amorphous SiO2 with 4.1 OH per nm², band of the N-C stretch of CH2 bonded to C and N (mixed with the N-C stretch of CH3 bonded to N; C-C stretch of CH3 bonded to C; the 2nd highest in wavenumber of 3 such; one mode per cell) at the reacting site before the step O-H* + O-Hf(NEtMe)3* → (O)2Hf(NEtMe)2* + HNEtMe (earlier: Hf(NEtMe)4 binds at O-H and loses NEtMe as HNEtMe), 1.5 nm² cell by GGA-PBEsol (remark: such values missed their lab check in r2SCAN+rVV10; one small patch, and a learned potential made the glass) -> ν̃_harm 1130 1/cm